Simulation summary

PET-OMAD-S (machine-learned potential) gives Al₂B₃P₄As (R3m, #160) a volume of 15 Å³ per atom. vdW-DF3-opt2 predicts that LiCdSb (F4̄3m, #216) has a volume of 25 Å³ per atom.